Calculated properties

1. ScZrN2 [#123]: hybrid DFT (HSE06) (remark: doubtful: it includes the strain energy of another functional's geometry) ΔH_f -2.05 eV/atom
2. BaBF5 [#31]: SevenNet-0 (machine-learned potential) (remark: without LO-TO splitting) ω_max(Γ) 1113 cm^-1
3. Ag5Au7Sb4O16 [#3]: SevenNet-l3i5 (machine-learned potential) ΔH_f -0.49 eV/atom
4. NaNdTa2O6 [#225]: DFT-PBEsol ΔH_f -2.85 eV/atom
5. Ni6AgCu [#12]: EAM (force field) volume 12.0 Å3/atom
6. FeCuNi3 [#44]: HSE03 computed bandgap 0.00 eV
7. As4SeS2 [#166]: r2SCAN+rVV10 ΔH_f -0.07 eV/atom
8. RbBrCl2 [#166]: RS-DDH computed E_g^dir 5.311 eV
9. C8H18N2O4 [#12]: HSE06+D3(BJ) computed E_g^dir 6.898 eV
10. Si5Ge6C [#6], 3 GPa: DFT (r2SCAN) distance from carbon to the furthest atom in its first coordination sphere 2.202 Å, volume change -3.082 %
11. V5Cr4 [#139]: SevenNet-0 (machine-learned potential) (remark: without LO-TO splitting) ω_max(Γ) 248 cm^-1
12. Ru4CoAl3 [P4/mmm]: PBEsol+DMFT (remark: not the ground state) largest long-lived d-shell local moment in the paramagnetic state 0.880 μB, maximum short-time (τ = 0) d-shell moment 1.644 μB, quasiparticle mass renormalization 1.732